{"compound": "cadmium germanium diphosphide (CdGeP2)", "space_group": "Cm, #8", "method": "BEEF-vdW", "DOS within ~0.4 eV of EF [states/eV per atom]": 0.246}
{"compound": "indium pyrosilicate (In2Si2O7)", "space_group": "Fd-3m, #227", "system": "point defect H_O (4-fold site), 1 out of 28", "method": "r2SCAN+D3(BJ)", "substitution energy E_sub [eV]": 5.96}